Computed values

Within rev-vdW-DF2, solid Ga2(C6H14NO)2(Me)4 (C6H14NO has SMILES CC(C)N([O-])C(C)C) (molecular crystal, space group P-1, 1 formula unit per primitive cell, hypothetical packing copied from the Al analogue) (remark: this method missed its lab check on differences between like compounds; melting and decomposition are ignored; this method overstates metal-organics' vapor pressures, on average over tenfold; this functional's sublimation energies depend on the pseudopotentials) is found to have a log10 of the vapor pressure in Pa (25 °C) of -4.1, a log10 of the vapor pressure in Pa (100 °C) of 0.4, a log10 of the vapor pressure in Pa (150 °C) of 2.5, a log10 of the vapor pressure in Pa (200 °C) of 4.1 and a sublimation temperature at a vapor pressure of 1 Torr of 414 K.

Within rev-vdW-DF2, solid Rh2(C11H19N2)4 (C11H19N2 has SMILES CC(C)(C)c1cc(C(C)(C)C)[n-]n1) (molecular crystal, space group C2/c, 2 formula units per primitive cell) (remark: this method missed its lab check on differences between like compounds; melting and decomposition are ignored; this method overstates metal-organics' vapor pressures, on average over tenfold; this functional's sublimation energies depend on the pseudopotentials) is found to have a log10 of the vapor pressure in Pa (25 °C) of -13.5, a log10 of the vapor pressure in Pa (275 °C) of 0.8, a log10 of the vapor pressure in Pa (325 °C) of 2.2, a log10 of the vapor pressure in Pa (375 °C) of 3.4 and a sublimation temperature at a vapor pressure of 1 Torr of 595 K.

Within PBE0-D4//rev-vdW-DF2, solid Fe(C8H10O4)(CO)3 (C8H10O4 has SMILES C=C(C(=C)C(=O)OC)C(=O)OC) (P21/c molecular crystal with 4 formula units in the primitive unit cell) (remark: the same calculation in rev-vdW-DF2 missed its lab check on differences between like compounds; melting and decomposition are ignored; this method overstates metal-organics' vapor pressures, on average over tenfold) is found to have a log10 of the vapor pressure in Pa (25 °C) of 0.7, a log10 of the vapor pressure in Pa (50 °C) of 2.0, a log10 of the vapor pressure in Pa (100 °C) of 4.0, a log10 of the vapor pressure in Pa (150 °C) of 5.6 and a sublimation temperature at a vapor pressure of 1 Torr of 326 K.

solid C4HF10Sb (SMILES FC(F)(F)[C](F)(F)[SbH][C](F)(F)C(F)(F)F) (crystalline molecular solid, P21/c, 4 formula units per primitive unit cell, crystallographic disorder removed in the model) was studied in rev-vdW-DF2 (remark: this method missed its lab check on differences between like compounds; melting and decomposition are ignored; this functional's sublimation energies depend on the pseudopotentials), where its log10 of the vapor pressure in Pa (-100 °C) equals -2.2, its log10 of the vapor pressure in Pa (-50 °C) equals 1.8, its log10 of the vapor pressure in Pa (0 °C) equals 4.3, its log10 of the vapor pressure in Pa (25 °C) equals 5.3 and its sublimation temperature at a vapor pressure of 1 Torr equals 229 K.